DFT results

formula & symmetry & case & functional & maximum distance from O to its first-shell neighbors [Å] & ε⊥ (normal to the (001) plane) [%] \\
\hline
Rb2WO4 & C2/m & +0.75% biaxial strain in the (001) plane & DFT (PBEsol) & 1.785 & -0.351 \\